Formula, Space group, System, Method, Remark, Result, observed
low cristobalite (SiO2), -, "(001) slab, 7.0 Å thick", Vashishta (force field), -, surface energy 0.32 J/m2, SiO2 (phase not stated): mean surface energy 0.287 J/m² (surface free energy in vacuo)
ZrMo2O8, P-3m1, "sheet, 2 layers", r²SCAN+D3(BJ), -, hole mass (harmonic mean over directions) 4.923 m_e, -
monoclinic ordered HgSe0.4Te0.6(100) surface, C2, 20.5 Å thick, revPBE, doubtful: it includes the strain energy of another functional's geometry, surface energy 0.19 J/m2, -
orthorhombic In3Ga3PAs5, Pmm2, "neutral As-site vacancy (site 2 of 3), 24 atoms per supercell, pure elements as reference", MACE-MPA-0 (machine-learned potential), -, formation energy 2.24 eV, -
rock-salt KCl(110) surface, -, 6.8 Å thick, PBE+D3(BJ)-ATM, -, surface energy 0.37 J/m2, KCl (Fm-3m): surface energy 0.11 J/m² (298 K)
orthorhombic Ba5CdO6, Pmmm, -, PBE+D3, -, calculated band gap 1.49 eV, -
Na2Li2AgCl3Br2, Imm2, -, PET-MAD-S 1.6 (machine-learned potential), -, volume 21.6 Å³/atom, -
RbBSe3, P21/c, "(010) surface, 6.1 Å film", MS2, -, electron affinity 1.63 eV, -
Cu3Ir, Pm-3m, -, GGA-PBEsol, -, formation energy 0.13 eV/atom, -
body-centered tetragonal In(001) surface, -, 13.6 Å thick, r²SCAN, -, mean distance to the nearest neighbour 3.296 Å; distance between the film's outermost nuclei 11.46 Å, -
monoclinic TaGeSi(001) surface, C2, 20.0 Å thick, GGA-PBEsol, -, work function 4.46 eV, -
TaWSe4, -, "neutral W-site vacancy in a sheet, 36 atoms per supercell, pure elements as reference", GGA-PBE, -, formation energy 3.89 eV, -
orthorhombic W2MoSi6, Fmmm, -, LAK, -, density of states within about 0.4 eV of the Fermi level 0.088 states/eV per atom, -
trigonal TaNb3S4Se4, P3m1, "neutral native S interstitial, 36 atoms per supercell, pure elements as reference", r²SCAN+D3(BJ), -, formation energy 1.71 eV, -
orthorhombic TiVSi4(110) surface, F222, 8.1 Å thick, GGA-PBEsol, -, work function 4.20 eV, -
PtNiSi2, Pmn21, "(100) surface, 3.5 Å film", GGA-PBEsol, -, surface energy 1.86 J/m2, -